r²SCAN gives monoclinic Zr6C3O2 (C2/m, #12) a unscreened plasma energy of free electrons of 3.46 eV, a least unscreened plasma energy over polarisations of 2.83 eV, a lowest plasmon of 16.57 eV, a plasmonic quality −ε1/ε2 at 633 nm of 0.30, a sunlight absorbed by an opaque piece of 42 % and a daylight through a 10 nm film of 34 %.